Simulation summary

regular Ge-Ge bond plus H near the GeO₂-on-Ge(001) interface, 1.1 Å from interface 1 on the Ge side | HSE06 (remark: one site in one model; the passivant doesn't stay bonded at the defect; the defect moves or rebonds away from this site; includes a wider rearrangement of the stack; not checked against measurements) | binding energy (positive if bound) relative to interstitial H 6.3 Å into the Ge (Fermi level at mid-gap of Ge): 1.58 eV | binding energy (positive if bound) relative to interstitial H 6.3 Å into the Ge (Fermi level at the CBM of Ge): 1.58 eV